r2SCAN ΔSCF on r2SCAN+rVV10 geometries run on TMS-functionalized α-cristobalite SiO₂(101) with 2.4 O-TMS and 2.4 OH per nm², C atom (in C5H8O2; bonded to 3 H and C; one of 2 alike) of reacted acetylacetone (enol) (turned into C6H11O2 (with CH3 from the slab, on Si)), adsorbate coverage of 0.61 per nm² (remark: not checked against measurements; one of several forms of this termination; other products may be lower) finished: core-level C 1s binding-energy shift (relative to C bonded to 3 H and C in gaseous Hacac, 1.50 Å from its heavy neighbour) = -1.49 eV, initial-state part of the C 1s shift (relative to C bonded to 3 H and C in gaseous Hacac, 1.50 Å from its heavy neighbour) = -0.57 eV, final-state (screening) part of the C 1s shift (relative to C bonded to 3 H and C in gaseous Hacac, 1.50 Å from its heavy neighbour) = -0.92 eV
PBEsol ΔSCF on r2SCAN+rVV10 geometries run on monoclinic HfO₂(-111) hydroxylated to 2.3 bridged and 2.3 terminal OH groups/nm², C atom (bonded to O and 2 C) of intact adsorbed hexafluoroacetylacetone (enol), adsorbate coverage of 0.76 per nm² (remark: not checked against measurements; at best metastable, as a reacted form is lower; a bond of the surface opens) finished: core-level C 1s binding-energy shift (relative to C bonded to O and 2 C in gaseous Hhfac, 1.23, 1.43 and 1.54 Å from its heavy neighbours) = -2.29 eV